Computed values

Q: What does HSE06 give for a neutral vacant Ni site (VNi) in NiRh<sub>3</sub> in No. 139 (32-atom simulation cell, Rh-rich chemical potentials) (remark: doubtful: it includes the strain energy of another functional's geometry)?
A: The E<sub>f</sub> is 1.40 eV.